DFT results

Calculations on Cs2H6SnO6 (space group R-3) with DFT-LDA (remark: doubtful: it includes the strain energy of another functional's geometry) yield an energy of formation of -1.6 eV per atom.

Experimentally, SiO2 (P3121) has a band gap of 9.0 eV (quartz, approximate). Calculations on alpha-quartz silica with DFT (PBEsol) yield a theoretical band gap of 5.6 eV.

With DFT (PBEsol), we obtain for In<sub>2</sub>AlGaSn<sub>8</sub>P<sub>4</sub> (space group P-6m2) a density of states within about 0.4 eV of the Fermi level of 0.432 states/eV per atom and a highest zone-centre vibration of the computed cell of 229.6 cm⁻¹.

Calculations on the (100) surface of CoAl (space group Pmmn) (9.4 Å film) with DFT (PBE) yield a work function of 4.3 eV.

Calculations on Fe substituting for Ir in IrSi (iridium monosilicide) (space group P2<sub>1</sub>3) (1 in 16) with r2SCAN meta-GGA yield a lattice constant a of 4.721 Å, a mean distance from the doped site to its 13 nearest neighbours of 2.666 Å and a change in volume per atom of -1.220 %.

Calculations on the (11-20) surface of In2AlP3 (space group P3m1) (6.2 Å film) with DFT (PBE) yield an electron affinity of 4.7 eV.

With DFT (PBE), we obtain for CsAlS2 (space group Fd-3m) a mean electron mass of 0.30 electron masses.

With DFT-LDA, we obtain for a (110)-oriented surface of Li<sub>2</sub>AgPb (space group F-43m) (7.0 Å film) a density of states within about 0.2 eV of the Fermi level of 0.442 states/eV per atom.

Calculations on the (11-20) surface of MoSiC2 (space group P63mc) (7.7 Å film) with DFT-LDA yield a mean distance to the nearest neighbour of 1.873 Å, a distance between the film's outermost nuclei of 6.470 Å and a shortest distance between two atoms of 1.781 Å.

Calculations on a 2D slab of TiSnSe<sub>4</sub> (space group C2/m) (2 layers) with DFT-LDA yield a density of states within about 0.2 eV of the Fermi level of 0.248 states/eV per atom.

Calculations on a 2D slab of ordered NiCl<sub>1.5</sub>Br<sub>0.5</sub> (space group C2/m) (2 layers) with DFT-LDA yield an ionization potential of 6.0 eV.

With DFT (PBEsol), we obtain for the (11-20) surface of AgGaO2 (space group P3m1) (4.7 Å film) an electron affinity of 5.1 eV.

With PBE+D3(BJ), we obtain for a sheet of β-TeO2 (space group Pbca) (1 layer) a mean distance to the nearest neighbour of 1.936 Å, a height between the outermost atoms of 4.064 Å, a lattice constant a of 5.184 Å and a lattice constant b of 5.716 Å.

In experiments on Cu2O (cuprite, Pn-3m), the electron affinity is 3.1 eV (300 K, approximate value). With vdW-DF2, we obtain for the (111) surface of Cu2O (space group Pn-3m) (4.9 Å film) an electron affinity of 4.9 eV.

With r2SCAN meta-GGA, we obtain for 4H-niobium diselenide (space group P-6m2) (remark: doubtful) a density of states within about 0.4 eV of the Fermi level of 0.690 states/eV per atom.

With PET-MAD-S 1.6 (machine-learned potential), we obtain for Cs2PtCl3F3 (space group Fmm2, no. 42) a volume of 26 Å³ per atom.